Computed values

Bi2OF4 (P-1) by r²SCAN+rVV10 -> compression modulus 55 GPa
tetragonal scheelite BiVO4 by r²SCAN+U -> compression modulus 139 GPa; vs lab value: BiVO4 (C2/c): bulk modulus = 150 GPa
copper gallium vanadium oxide Cu3Ga2VO6 (C2/m) by r²SCAN+U -> compression modulus 169 GPa
ZrZn3 intermetallic (P6_3/mmc) by PBEsol -> compression modulus 115 GPa
TbNbO4 (P2/c) by r²SCAN -> compression modulus 167 GPa
Pb7Bi4Te11Se2 (C2/m) by r²SCAN+rVV10 -> compression modulus 37 GPa
La2Cu3Ga5 (P4mm) by r²SCAN -> compression modulus 88 GPa
TaMo3 intermetallic (P4/nmm) by r²SCAN -> compression modulus 258 GPa